Computed values

When the NiSi(010) surface step CH₃NCH(ad) → CH₂NCH(ad) + H(ad) (Ni/Si-terminated, cell edges b < a < c) is calculated with rev-vdW-DF2 (remark: this method missed its lab check), the barrier height from the adsorbed reactant to the transition state is 0.75 eV.